First-principles data

| Compound | Theory | Remark | E_max(proposed path) − ΣE(separately adsorbed reactants) [eV] |
|---|---|---|---|
| the reaction MoBr* + H* → Mo* + HBr* on Mo(111) | rev-vdW-DF2 | this method missed its lab check; probably too high; no saddle, and the path may rise further; the top lies below the separated reactants or products | 2.26 |